Calculated properties

r2SCAN meta-GGA gives trigonal RbPbTlBr<sub>6</sub>(11-20) [P312] (film thickness 11.3 Å) an electron affinity (EA) of 5.06 eV.
MS1 predicts that monoclinic Ba<sub>2</sub>ThAg<sub>2</sub>Se<sub>5</sub>(010) [C2/m] (film thickness 8.7 Å) has an electron affinity (EA) of 3.02 eV.
rev-vdW-DF2 gives a sheet of Lu2CCl2 [R-3m] (2 layers) an electron affinity (EA) of 4.96 eV.
r2SCAN meta-GGA predicts that monoclinic CsC<sub>2</sub>N<sub>5</sub>(001) [C2/c] (film thickness 12.0 Å) has an electron affinity (EA) of 2.06 eV.
DFT-LDA gives a (11-20) thin film of ScInS<sub>2</sub> (slab thickness of about 7 Å, indexed in the ordered cell, S atoms nearest the surface replaced with Te) an electron affinity (EA) of 4.18 eV.
HISS+SOC predicts that tetragonal Hf<sub>2</sub>Ni<sub>2</sub>AlSb(010) [I-42d] (film thickness 10.5 Å) has an electron affinity (EA) of 3.96 eV.
vdW-DF predicts that monoclinic Pb<sub>4</sub>CdTe<sub>5</sub>(100) [C2/m] (film thickness 11.6 Å) has an electron affinity (EA) of 3.87 eV.
r2SCAN+D4 predicts that rhombohedral CsBiSTe(11-20) [R3m] (film thickness 6.5 Å) has an electron affinity (EA) of 3.42 eV.
r2SCAN meta-GGA gives the (110) surface of GaAlNAs [P2221] (10.7 Å film) an electron affinity (EA) of 4.59 eV.
TM predicts that a sheet of In3GaSe3S [Pm] (2 layers) (remark: doubtful) has an electron affinity (EA) of 4.22 eV.
WC predicts that orthorhombic TiSiC<sub>2</sub>(110) [Pmc2<sub>1</sub>] (film thickness 11.4 Å) has an electron affinity (EA) of 3.58 eV.
MS1 gives a sheet of AsP [P21/m] (2 layers) an electron affinity (EA) of 4.14 eV.
r2SCAN meta-GGA gives triclinic CuCo<sub>2</sub>As<sub>2</sub>O<sub>8</sub>(001) [P-1] (film thickness 12.4 Å) an electron affinity (EA) of 6.24 eV.
HSE06 hybrid DFT predicts that monoclinic Sr<sub>2</sub>Sc<sub>2</sub>O<sub>5</sub>(010) [C2/m] (film thickness 4.1 Å) has an electron affinity (EA) of 1.25 eV.
r2SCAN meta-GGA predicts that orthorhombic CuBSe<sub>2</sub>(010) [Pna2<sub>1</sub>] (film thickness 7.3 Å) has an electron affinity (EA) of 3.48 eV.
r2SCAN meta-GGA gives T-yttrium niobate(001) (film thickness 5.4 Å) an electron affinity (EA) of 2.83 eV.